Calculated properties

Task: estimate the optB88-vdW//PBE0-D3(BJ) result for the gas-phase reaction Cu(acac)2 → Cu(acac)(CH3) + CH3C(O)CHCO (acac: acetylacetonate) (remark: the same calculation in ωB97M-V missed its lab check on main-group barriers; the saddle lies below the separated products; a bond opens before this saddle, over an unknown barrier).
Answer: ΔH‡(298 K), single step 182.1 kJ/mol